## one helium atom introduced into the amorphous Ti35Si22N43 structure, mean over cells
r2SCAN on a learned potential's geometries results
remark: a learned potential made the glass; too high, as those sites weren't relaxed in DFT
median energy of its other sites above the most stable: 2.05 eV